[DFT (PBE)] Ru, slab cut parallel to the (111) plane, ~11 Å thick, outermost Ru replaced by Au: vacuum work function = 5.21 eV